First-principles data

Calculations on trigonal CuSe in No. 164 with r²SCAN yield a ΔE vs. competing phases of -21 meV/atom.
With r²SCAN, we obtain for orthorhombic KMgO₄V in No. 62 a ΔE vs. competing phases of 87 meV/atom.
Calculations on monoclinic Ge₃In₄O₁₄Ti in No. 4 with r²SCAN yield a ΔE vs. competing phases of 25 meV/atom.
Calculations on rhombohedral AuBi in No. 166 with r2SCAN+rVV10 yield a ΔE vs. competing phases of 30 meV/atom and a DOS at EF of 0.45 per eV per atom.
With r2SCAN+rVV10, we obtain for InSbO4 in P-421m a ΔE vs. competing phases of 14 meV/atom.
Calculations on LiRuGe in Cmcm with r²SCAN yield a ΔE vs. competing phases of 15 meV/atom and a DOS at EF of 0.32 per eV per atom.
With r2SCAN+D4, we obtain for Bi2AcO4I in P4/mmm a ΔE vs. competing phases of -53 meV/atom.
With r²SCAN, we obtain for KNaHg2F6 in Pmc21 a ΔE vs. competing phases of 28 meV/atom.
Calculations on Ca2ZnO2Cl2 in I4/mmm with r2SCAN+rVV10 yield a ΔE vs. competing phases of 59 meV/atom.
Calculations on ScHf2As3Se6 in P-31m with r²SCAN yield a ΔE vs. competing phases of 40 meV/atom and a DOS at EF of 0.19 per eV per atom.
Calculations on tetragonal As₂CsNbRh₅ in No. 123 with GGA-PBE yield a ΔE vs. competing phases of 26 meV/atom.
With r²SCAN, we obtain for hexagonal Ca₂IIr₂ in No. 187 a ΔE vs. competing phases of -14 meV/atom and a DOS at EF of 0.35 per eV per atom.